{"compound": "a-InGaZnO4 (cooling rate 3 K/ps)", "system": "Ga atom (bonded to 4 O; 3.54 Å from the defect) at interstitial H (charge -1; as a hydroxyl; nearest metals Ga at 2.4 Å, Ga at 2.5 Å, Zn at 2.5 Å, Ga at 2.6 Å and In at 2.7 Å)", "method": "LAK on r2SCAN geometries", "remark": "such values missed their lab check; a learned potential made the glass; metals trap two of the electrons, and in HSE06 such forms are almost never as stable as charge +1; includes a lasting rearrangement of the glass; the sign means little, as η is near 1", "quadrupole interaction constant C_Q of the ⁷¹Ga nucleus [MHz]": 10.1}
{"compound": "amorphous Ga-Zn oxide (Ga:Zn = 5:1)", "system": "Ga atom (bonded to 4 O; 3.28 Å from the defect) at interstitial H (charge -1; as a hydroxyl; nearest metals Ga at 2.6 Å, Zn at 2.7 Å, Ga at 3.1 Å, Ga at 3.2 Å and Ga at 3.3 Å)", "method": "LAK on r2SCAN geometries", "remark": "such values missed their lab check; a learned potential made the glass; metals trap two of the electrons, and in HSE06 such forms are almost never as stable as charge +1; includes a lasting rearrangement of the glass", "quadrupole interaction constant C_Q of the ⁷¹Ga nucleus [MHz]": 25.4}
{"compound": "amorphous In-Ga-Zn oxide (In:Ga:Zn = 2:1:1)", "system": "Ga atom (bonded to 4 O; 2.65 Å from the defect) at interstitial H (charge +1; as a hydroxyl; nearest metals In at 2.5 Å, Ga at 2.7 Å, In at 2.7 Å, In at 2.8 Å and In at 3.1 Å)", "method": "r²SCAN", "remark": "such values missed their lab check; a learned potential made the glass", "quadrupole interaction constant C_Q of the ⁷¹Ga nucleus [MHz]": -18.3, "ηQ": 0.81}
{"compound": "a-Ga2O3", "system": "Ga atom (bonded to 4 O; 3.36 Å from the defect) at an O vacancy holding one H (charge +1; as H on metal; the missing O was bonded to 4 Ga; nearest metals Ga at 1.8 Å, Ga at 2.1 Å, Ga at 2.2 Å, Ga at 2.3 Å and Ga at 3.4 Å)", "method": "HSE06 on r2SCAN geometries", "remark": "such values missed their lab check; a learned potential made the glass", "quadrupole interaction constant C_Q of the ⁷¹Ga nucleus [MHz]": 24.6}
{"compound": "amorphous indium gallium zinc oxide with an atomic ratio of In:Ga:Zn = 1:3:2", "system": "Ga atom (neighbours O at 1.85, 1.86 and 1.87 Å; H at 1.57 Å; nearest metal Ga at 3.03 Å; 1.57 Å from the defect) at interstitial H (charge -1; as H on metal; nearest metals Ga at 1.6 Å, Ga at 2.4 Å, Zn at 2.4 Å, Ga at 2.8 Å and Zn at 2.9 Å)", "method": "r²SCAN", "remark": "such values missed their lab check; a learned potential made the glass; usually not the lowest form at this charge; includes a lasting rearrangement of the glass", "quadrupole interaction constant C_Q of the ⁷¹Ga nucleus [MHz]": -18.4, "ηQ": 0.63}
{"compound": "amorphous indium gallium zinc oxide with an atomic ratio of In:Ga:Zn = 1:4:1", "system": "Ga atom (with a share of the trapped electrons; neighbours O at 1.84, 1.86 and 1.92 Å; nearest metal In at 2.59 Å; 2.91 Å from the defect) at an O vacancy holding one H (charge -1; as H on metal; the missing O was bonded to 3 Ga; nearest metals Ga at 1.8 Å, Ga at 2.0 Å, Ga at 2.3 Å, In at 2.8 Å and Ga at 2.9 Å)", "method": "HSE06 on r2SCAN geometries", "remark": "such values missed their lab check; a learned potential made the glass; metals trap two of the electrons, and in HSE06 such forms are almost never as stable as charge +1; includes a lasting rearrangement of the glass", "quadrupole interaction constant C_Q of the ⁷¹Ga nucleus [MHz]": -13.8, "ηQ": 0.45}
{"compound": "indium gallium oxide (amorphous, 3 In per 1 Ga)", "system": "Ga atom (neighbours O at 1.87, 1.91, 1.95, 1.95 and 2.04 Å; nearest metal In at 2.99 Å; 2.52 Å from the defect) at interstitial H (charge +1; as a hydroxyl; nearest metals Ga at 2.4 Å, In at 2.5 Å, Ga at 2.5 Å, In at 2.6 Å and In at 3.3 Å)", "method": "HSE06 on r2SCAN geometries", "remark": "such values missed their lab check; a learned potential made the glass", "quadrupole interaction constant C_Q of the ⁷¹Ga nucleus [MHz]": 13.2, "ηQ": 0.40}
{"compound": "amorphous indium gallium zinc oxide with an atomic ratio of In:Ga:Zn = 2:2:1", "system": "Ga atom (bonded to 4 O; 3.28 Å from the defect) at interstitial H (charge -1; as H on metal; nearest metals Ga at 1.8 Å, Zn at 1.9 Å, In at 2.0 Å, Ga at 3.3 Å and Zn at 3.7 Å)", "method": "HSE06 on r2SCAN geometries", "remark": "such values missed their lab check; a learned potential made the glass; usually not the lowest form at this charge", "quadrupole interaction constant C_Q of the ⁷¹Ga nucleus [MHz]": -12.1}
{"compound": "amorphous In-Ga-Zn oxide (In:Ga:Zn = 1:3:6)", "system": "Ga atom (bonded to 4 O at 1.82 to 1.91 Å), defect-free, quenched sample 1", "method": "r²SCAN", "remark": "such values missed their lab check; a learned potential made the glass", "quadrupole interaction constant C_Q of the ⁷¹Ga nucleus [MHz]": 11.8, "ηQ": 0.67}
{"compound": "amorphous Ga-Zn oxide (Ga:Zn = 1:1)", "system": "Ga atom (bonded to 4 O; 3.66 Å from the defect) at an O vacancy holding one H (charge +1; as H on metal; the missing O was bonded to 1 Ga and 3 Zn; nearest metals Zn at 1.7 Å, Zn at 1.8 Å, Zn at 2.6 Å, Ga at 3.2 Å and Ga at 3.2 Å)", "method": "LAK on r2SCAN geometries", "remark": "such values missed their lab check; a learned potential made the glass; includes a lasting rearrangement of the glass", "quadrupole interaction constant C_Q of the ⁷¹Ga nucleus [MHz]": 15.2}